Computed values

crystal	symmetry	theory	energy of formation [eV per atom]	experiment
LuY4Ag2Au3	R-3m	r2SCAN	-0.69	-
Ba2Mn3FeGe4	P42/nnm	r2SCAN	-0.41	-
CaNiSi	Pnma	PBE	-0.52	-
SrPd2Cu2Si4	P42mc	r2SCAN	-0.34	-
LiLu2SbO6	P21/c	HSE06	-2.69	-
RbRu3O5N	P21/m	r2SCAN+rVV10	-0.98	-
Rb3Bi2Br9	P1	r2SCAN	-1.36	-
RbH	Cmcm	r2SCAN+rVV10	-0.25	RbH (rock salt, Fm-3m): formation enthalpy = -55 kJ/mol (298 K)